With DFT (PBEsol), we obtain for TiVRe2 (Fm-3m) a formation energy from the elements of -0.39 eV per atom.

Calculations on orthorhombic Nb2ON2F (No. 65) with DFT (PBEsol) yield a G of 136 GPa and an E of 347 GPa.